Computed values

Q: What does r²SCAN give for an O atom (bonded to 2 In and 1 Zn; 3.59 Å from the defect) at interstitial H (charge +1; as a hydroxyl; nearest metals Zn at 2.3 Å, Ga at 2.4 Å, Zn at 2.9 Å, Zn at 3.0 Å and In at 3.0 Å) in non-crystalline In–Ga–Zn oxide with [In]:[Ga]:[Zn] = 2:1:1 (remark: not checked against measurements; a learned potential made the glass; the structure isn't a minimum in HSE06; without the cell's charged background, about 0.2 eV higher per unit of positive charge; with the core hole its sign may differ)?
A: The O 1s XPS binding energy shift (initial-state approximation) referenced to the mean of all O sites in the defect-free film is -0.46 eV and the defect-induced initial-state shift in the O 1s binding energy of the same atom is 0.02 eV.

Q: What does HSE06-D3(BJ)//r2SCAN+rVV10 give for the etch step COF2(g) → COF (on 1 Ga and 1 O) + F (on 2 Zn) (COF2 breaking its C-F bond) on bare amorphous InGaZnO4 (1.16 nm² cell) (remark: one patch of a glass that a learned potential made)?
A: The computed energy gap E<sub>g</sub> of the thin slab with its surface states prior to the reaction is 2.99 eV, the E<sub>HOMO</sub> (slab, before reaction, vs. vacuum) is -8.03 eV, the LUMO level of the slab before the etch step (E<sub>vac</sub> = 0) is -5.04 eV and the computed band gap of the thin slab with adsorbed products, including surface states is 2.74 eV.

Q: What does rev-vdW-DF2 give for the band of the scissor of SbH2 bonded to Si (one mode per cell) at the reacting site after the step SbH3(g) → SbH2* + H* (at the two atoms of one dimer (bare Si and bare Si)) on clean Si(001)-2×1 (2.4 nm² cell) (remark: not checked against measurements; the product may have lower forms)?
A: The absolute IR intensity A per cell (E-field perpendicular to the surface) is 0.0 km/mol.

Task: estimate the HSE06 on r2SCAN+rVV10 geometries result for a free-standing (111) slab of polar orthorhombic (Pca21) ZrO<sub>2</sub> with 4 cation layers (without surface passivation, polar axis along [001]) (remark: this method missed its lab check; the k-mesh can miss a band edge).
Answer: ionisation energy I from bulk E<sub>v</sub> at the surface with positive bound charge 7.56 eV and IP (bulk VBM, P⁻ surface) 8.74 eV

Task: estimate the rev-vdW-DF2 result for cyclic C(CH(CH<sub>3</sub>)<sub>2</sub>)CH<sub>2</sub>CH<sub>2</sub>C(CH<sub>3</sub>)CHCH adsorbed on Ru(0001).
Answer: shortest C–Ru bond length between adsorbate and surface 2.16 Å, shortest H–Ru bond length between adsorbate and surface 1.91 Å, longest C–C bond in the adsorbed species 1.54 Å and adsorbate C–H bond length 1.15 Å

Task: estimate the CCSD(T)//ωB97X-D3(BJ) result for the reaction InCl(OH)(g) + e⁻ → In(OH)⁺(g) + Cl⁻(g) + e⁻ (remark: not checked against measurements).
Answer: reaction threshold energy from thermochemistry at 0 K 7.55 eV

Q: What does r2SCAN-D4/SMD//B3LYP-D4 give for Si-Si bond oxidation by H<sub>2</sub>O<sub>2</sub> in water (silicon cluster model SiH(OH)<sub>2</sub>-SiH<sub>3</sub>) (with 3 extra water molecules treated explicitly, 1 mol L⁻¹ etchant, oxidation via a multistep mechanism) (remark: this method missed its lab check; the change with temperature is unreliable)?
A: The per-bond log10 TST rate (rate in s⁻¹) for 1 M etchant at T = 80 °C is 3.4.

Task: estimate the r2SCAN with half a core hole result for an O atom (neighbours Ga at 1.81 Å (which has 4 O), Ga at 1.82 Å (4 O), Zn at 1.98 Å (4 O)) in non-crystalline In–Ga–Zn oxide with [In]:[Ga]:[Zn] = 1:2:1 (pristine structure from quench run 4, 1 eV line broadening, absolute energy scale set by the measured peak of ZnO) (remark: not checked against measurements; a learned potential made the glass).
Answer: O K-edge absorption cross section at the 1st of 2 peaks 1.54 Mb and O K-edge XAS intensity at the top of peak 2 of 2 (as a cross section) 0.86 Mb

Q: What does ωB97M-V/SMD//B3LYP-D4 give for the second transition state in the aqueous cleavage of the Si-C bond of Si(OH)3-CH2SiH3 (a cluster model of SiC or SiCO) by F⁻ with NH4⁺ (3 further explicit waters, etchant at 1 mol/L, its parts already together, associative path; at this point: Si-C breaks and H transfer)?
A: The Wiberg bond index of the Si–C bond to the leaving group is 0.14, the IAO charge on the central Si atom is 1.96 e and the IAO-derived partial atomic charge on the C being displaced is -1.22 e.

Q: What does RPBE-D3//r2SCAN+rVV10 give for SiH<sub>3</sub>(NiPr<sub>2</sub>) on clean β-Ga<sub>2</sub>O<sub>3</sub>(010) (non-dissociative adsorption, θ = 0.73 nm⁻²) (remark: not checked against measurements; partly dissociated, with a bond stretched by over 18%; the surface is metastable, as it has a lower form; at best metastable, as a reacted form is lower in r2SCAN+rVV10)?
A: The adsorption energy, negative when adsorption is favourable is -1.33 eV.

Q: What does HISS give for Si at the N position (Si<sub>N</sub>) in wurtzite gallium nitride (total magnetic moment 1 μB for q = +4 and 0 μB for q = +3, metastable configuration at q = +4) (remark: it has rearranged away from the named sites; one charge is never the lowest (negative U); the same atoms are lower as another defect; an unsure charge correction)?
A: The configuration-coordinate difference ΔQ between the q = +4 and q = +3 equilibrium geometries is 2.40 amu^½ Å and the ΔR<sub>max</sub> between charge states +4 and +3 is 0.13 Å.

Q: What does rev-vdW-DF2//PBE0-D3(BJ) give for the gas-phase reaction AlH(CH3)F → Al(CH2)F + H2 (remark: the same calculation in ωB97M-V missed its lab check on main-group barriers)?
A: The activation enthalpy at 298 K (one step) is 281.5 kJ/mol.

Q: What does r2SCAN-D4//ωB97X-D3(BJ) give for the metathesis reaction AlH(CH<sub>3</sub>)<sub>2</sub> + AlI<sub>3</sub> → AlH(CH<sub>3</sub>)I + Al(CH<sub>3</sub>)I<sub>2</sub> in the gas phase (remark: not checked against measurements)?
A: The reaction enthalpy ΔH<sub>r</sub> (298 K) is -26.2 kJ/mol.

Task: estimate the TASK on r2SCAN geometries result for W-substituted R3m InGaZnO<sub>4</sub> (In-site fraction 6.25%, dopant density 7.7×10²⁰ cm⁻³) (crystal with Ga and Zn in separate layers, periodic array of neutral dopants, at the undoped r2SCAN lattice, site symmetry 3m, no spin-orbit coupling) (remark: not checked against measurements; dopant states pin the Fermi level, so the carrier count is an estimate).
Answer: Fermi energy measured from the bottom of the conduction band 0.442 eV

Q: What does r²SCAN give for N at the O position (N<sub>O</sub>) in tetragonal rutile tin dioxide (lowest formation energy configuration for each q) (remark: the supercell may bias an open shell's anisotropy; not checked against measurements)?
A: The algebraically smallest eigenvalue of P<sub>ij</sub>, the elastic dipole tensor, in the 0 charge state (positive if the crystal expands) is 2.4 eV, the intermediate principal elastic dipole component, charge 0 (sign convention: positive = expansive) is 4.0 eV and the elastic dipole tensor, max. principal value (q = 0, > 0 for expansion) is 5.0 eV.

Q: What does HSE06+rVV10 on r2SCAN+rVV10 geometries give for one Sc atom on free-standing pristine monolayer 1T-PtSe2 (remark: not checked against measurements; may not be converged; a trap on the path costs more to leave)?
A: The through-sheet diffusion barrier from where the atom lands is 0.40 eV.

Q: What does HISS give for a single H2O inserted into amorphous In-Ga-Zn oxide (5:1:6 cation ratio) as an intact molecule or an OH pair (at a site beside a void where it rests at charge 0 as two hydroxyls, with O bonded to Zn at 2.01 Å, Zn at 2.18 Å, In at 2.21 Å, and O bonded to Ga at 2.04 Å, In at 2.35 Å, Zn at 2.38 Å, Fermi level at the conduction band minimum, against water vapour) (remark: a learned potential made the glass; not checked against measurements, and a related check on crystals missed; without dispersion; one site in one model; includes a lasting rearrangement of the glass)?
A: The E^f (q = 0) is -0.86 eV.

Q: What does r2SCAN + transition-state theory with a kT/h prefactor give for V_O near the m-HfO<sub>2</sub>(001)/a-SiO<sub>2</sub> interface (6.0 Å into the amorphous SiO2 from interface 1, total charge 0, reaction: Si-Si + H2O → Si-OH + H-Si) (remark: one path at one site in one model; may include a change elsewhere in the stack; not checked against measurements)?
A: The log10 of the zero-point-energy-corrected forward reaction frequency in Hz (s⁻¹) at 125 °C is -8.1, the log10 of the zero-point-energy-corrected forward reaction frequency in Hz (s⁻¹) at 400 °C is 0.7, the log10 k_−1 (k_−1 in s⁻¹, reverse step, ZPE-corrected) at 125 °C is -17.4 and the log10 k_−1 (k_−1 in s⁻¹, reverse step, ZPE-corrected) at 400 °C is -4.8.

Q: What does r²SCAN give for AlN (wurtzite) (stress-free, uniform polarization reversal through the layered hexagonal structure)?
A: The switched charge density along c divided by two (P<sub>s</sub>) is 134.7 μC cm⁻².

Task: estimate the GGA-PBEsol result for Cu self-diffusion along the coincidence interface of Cu(111) with C-terminated 3C-SiC(-1-1-1) (surface cell ratio 13:9, misorientation 13.9°, ε1 = -1.4% and ε2 = -1.4% in SiC) (remark: the same calculation in r2SCAN missed its lab check; an idealized interface).
Answer: Cu vacancy migration energy along [-101] 0.59 eV and Cu vacancy migration energy along [1-21] 0.59 eV

Q: What does r2SCAN+rVV10//rev-vdW-DF2 give for SiH<sub>2</sub>Cl<sub>2</sub>* dissociation to SiH<sub>2</sub>Cl* + Cl* over Br-precovered (8.8 nm⁻²), Si-terminated C54-TiSi<sub>2</sub>(111) (A = 1.36 nm²) (remark: the same calculation in rev-vdW-DF2 missed its lab check on clean surfaces' barriers; the surface itself rearranges; the layer rearranges into a lower form than its reference; the layer has a lower arrangement that the search missed; counts from the reactant's rearranged layer; the top may be too high, as its layer is in a higher form than the reactant's; the search may have missed a lower arrangement of the layer; may include a further rebuilding of the surface; the layer is metastable; only an estimate, as no saddle converged)?
A: The forward activation barrier from the adsorbed reactant is 3.28 eV.

Task: estimate the HSE06 result for the vacancy–Ti complex (V<sub>In</sub>–Ti<sub>In</sub>) in bixbyite indium oxide (charge -1, spin 1/2, on the In site with 6 O at a mean 2.18 Å and the In site with 6 O at a mean 2.19 Å, about C1 symmetry, nucleus: O with 3 In at 2.20 to 2.27 Å, with the most spin) (remark: this charge is never the stable one).
Answer: principal component of A(¹⁷O) with the smallest absolute value 76.3 MHz, principal component of A(¹⁷O) with the second-largest magnitude 77.0 MHz, largest-magnitude principal value of the ¹⁷O hyperfine tensor -301 MHz and core spin-polarisation contribution to A<sub>iso</sub>(¹⁷O) 109 MHz

Q: What does vdW-DF2 give for SO2 adsorbed on bare CoSi2(111), ending in a Si-Co-Si trilayer (coverage 0.91 per nm², intact) (remark: not checked against measurements)?
A: The adsorption energy, negative when adsorption is favourable is -1.47 eV.

Q: What does HSE06+D3(BJ)//r2SCAN+rVV10 give for a single W adatom on a free monolayer of MoS2, with one top S in 16 missing (adsorption only, no surface reaction) (remark: the same calculation in r2SCAN+rVV10 missed its lab check)?
A: The binding energy relative to the free atom (positive = bound) is 5.13 eV.